Computed values

harmonic transition-state theory on optB88-vdW//rev-vdW-DF2 predicts that the reaction hfac* → CHC(CF3)O* + CF3CO* on Ru(0001) (hfac: hexafluoroacetylacetonate) (remark: the same calculation in rev-vdW-DF2 missed its lab check on barriers) has a log10 k_fwd (s⁻¹) at 200 °C of 6.3, a log10 k_fwd (s⁻¹) at 300 °C of 7.6, a log10 k_fwd (s⁻¹) at 400 °C of 8.6 and a log10 of the site-normalized backward rate constant in s⁻¹ at unit coverages, 300 °C of 6.5.